GAM run on intermetallic MnFe4Co4Ni (space group P4mm), +3% strain along [110], no Poisson relaxation finished: net magnetic moment = 2.2 μB per atom
HSE06 hybrid DFT run on BiTlF6 (bismuth thallium fluoride) (space group Fm-3m), +2.4% strain along [001], no Poisson relaxation finished: mean electron effective mass = 0.42 electron masses